Calculated properties

- shorted FeCAP made of (001)-oriented Pca21 Hf$_{0.5}$Zr$_{0.5}$O$_{2}$ and W(110) electrodes, 8 cation planes thick, ordered alloy, bcc W strained to fit the film, abrupt single-domain model, polarization counted from cubic fluorite, with 1/2 O removed and 1/2 F added for each outermost cation at its top interface: PBEsol on r²SCAN+rVV10 geometries (remark: not checked against measurements; such voltages were far off in lab checks, mostly with the wrong sign) internal bias voltage at zero displacement field (top minus bottom electron barrier height) -0.15 V